r2SCAN+rVV10 predicts that the reaction Si-O + HBr → Si-Br + H-O of one molecule with one Si-O bond in Si32C16O48H32 model of organosilicate glass (SiCOH) in which one bridge in four is CH2 (at one 1.62 Å bond picked as typical, with the attacked Si bonded to 4 O, and the leaving O to 2 Si at an angle of 136° to the bond, before the molecule comes) (remark: the glass is a bond-switching model) has a net charge on the attacked Si by Bader partitioning of 3.26 e and a Bader charge of the leaving oxygen of -1.64 e.
r²SCAN predicts that the (102) twin boundary in MnP-type NiSi (remark: not checked against measurements) has a work of separation, W_sep of 3.50 J m⁻².
r2SCAN+rVV10 predicts that the W_4 cluster on a 1T-PtSe2 monolayer (lowest form found, unreacted with the surface) (remark: this method missed its lab check; includes a reaction with the surface; rests on an intact structure that is metastable against reacting with the surface) has a cluster binding energy per atom vs. separated adatoms on the surface (positive = bound) of -1.88 eV and an energy required to detach a single atom from the cluster onto the bare surface as an isolated adatom of -0.71 eV.
ωB97M-V//ωB97X-D3(BJ) gives the gas-phase dissociation SiH(OEt)⁺ → Si(OEt)⁺ + H (remark: not checked against measurements) a dissociation energy (T = 0 K) of 0.82 eV.
HSE06-D3(BJ)//r2SCAN+rVV10 predicts that the etch step (*O)2SiF2 + HF(g) + HF(g) → (*O)SiF3 + *OH + HF(g) (HF breaking the Si-O back bond, with a second HF as the proton's relay; once the site has reacted with 1 HF) on amorphous SiO2 with 1.4 × 10¹⁴ free OH groups/cm² (at the Si that starts bonded to F at 1.58, F at 1.58, O at 1.59 and O at 1.60 Å, whose 1.60 Å bond breaks, 1.45 nm² cell) (remark: r2SCAN+rVV10 missed its lab check on barriers; one patch of a glass that a learned potential made; one site of one small amorphous model; the surface is metastable, as it has a lower form) has a TS energy relative to isolated reactants of -0.12 eV and a transition-state energy relative to the adsorbed products of 0.67 eV.
HSE06 ΔSCF on r2SCAN geometries gives an In atom (with a share of the trapped electrons; neighbours O at 2.14, 2.21 and 2.26 Å; nearest metal Ga at 3.13 Å; 1.3 Å from the defect) at an O vacancy (charge 0; the missing O was bonded to 2 In and 1 Zn; nearest metals In at 1.3 Å, In at 2.2 Å, Zn at 2.8 Å, Ga at 3.2 Å and In at 3.5 Å) in amorphous In-Ga-Zn-O (In:Ga:Zn = 3:1:1) (remark: not checked against measurements; a learned potential made the glass; includes a lasting rearrangement of the glass) an In 3d binding energy relative to the average for indium in the defect-free film of -0.22 eV.
r2SCAN+rVV10 gives the reaction Si-C + H2O → Si-OH + H-C of one molecule with one Si-C bond in amorphous SiBCN with 8% H (modelled as Si28B24N54C8H10) (at one 1.82 Å bond picked for a low transition state, with the attacked Si bonded to 3 N and 1 C, and the leaving C to 1 B and 2 Si at angles of 106° and 133° to the bond, in the product) (remark: the glass is a bond-switching model; other bonds change too; the attacked bond doesn't fully break) a distance between the attacked Si and the leaving C of 1.96 Å, an interatomic distance from the attacked Si center to the O of the reacting molecule of 1.77 Å, an O–H distance (O from the molecule, H the transferred atom) of 2.35 Å and a distance between the leaving C and the transferred H of 1.11 Å.
DD-r2SCAN + one-dimensional multiphonon theory with HSE06 coupling gives W on Ga's site in wurtzite GaN (P63mc) (net spin 0 μB at charge +3 and 1 μB at charge +2) (remark: other routes probably dominate; the repulsion is overstated; such values missed their lab check badly, and real capture can be far faster) a direct multiphonon-emission cross section for valence-band hole capture at 300 K, q = +2 of 3.1e-24 cm².
HSE06 (relaxed in HSE06) gives O_i in a-In-Ga-O (In:Ga = 3:1) (at a site where it rests at charge 0 as a peroxide ion, with O bonded to In at 2.16 Å, In at 2.25 Å, In at 2.45 Å, and O bonded to Ga at 2.01 Å, In at 2.10 Å) (remark: a learned potential made the glass; not checked against measurements, and a related check on crystals missed; one site in one model; a lower form of another sort isn't counted) a charge-state transition level (0/-) under the CBM of -0.19 eV, a charge-state transition level (-/2-) under the CBM of 1.29 eV, a charge-state transition level (0/-) referenced to the VBM of 2.55 eV and a charge-state transition level (-/2-) referenced to the VBM of 1.07 eV.
scalar-relativistic Hartree-Fock gives the Ar–Ar pair (neutral atoms, isolated) (lowest electronic state found, relative to the separate atoms) (remark: the same calculation in r2SCAN missed its lab check on noble gases' repulsion below 80 eV) an energy relative to the separated atoms at R = 0.15 Å of 11309.5 eV, an energy relative to the separated atoms at R = 0.2 Å of 6502.5 eV, an energy relative to the separated atoms at R = 0.25 Å of 4154.4 eV, an energy relative to the separated atoms at R = 0.3 Å of 2871.7 eV, an energy relative to the separated atoms at R = 0.35 Å of 1983.9 eV and an energy relative to the separated atoms at R = 0.4 Å of 1411.4 eV.
ωB97X-D3(BJ) predicts that the transition state of the gas-phase ligand exchange Cu(Me-amd) + Al(CH3)3 → Cu(CH3) + Al(Me-amd)(CH3)2 (singlet path, step 2 of 2; Me-amd: N,N'-dimethylacetamidinate) has an imaginary frequency magnitude of 86 1/cm, a Cu···Al separation in the additional bonding contact between the reactants of 2.54 Å, a Mayer bond order (MBO) of the additional Cu–Al bond linking the reactants of 0.22 and an overall charge on the first reactant's atoms by Hirshfeld (stockholder) partitioning of 0.32 e.
GGA-PBEsol predicts that NbNiP (Pnma) (r2SCAN structure, axes b < a < c) has a Fermi velocity averaged over the Fermi surface of 3.66 ×10⁵ m/s.